monoclinic HfO2 (space group P21/c), Ni on Hf's site by DFT-HSE06 (remark: less sure for a partly filled d or f shell; a charge may not be stable; the host's gap may be too narrow; this method missed its lab check) -> transition level above valence band (-2/-3) 5.43 eV, transition level below conduction band (-2/-3) 0.25 eV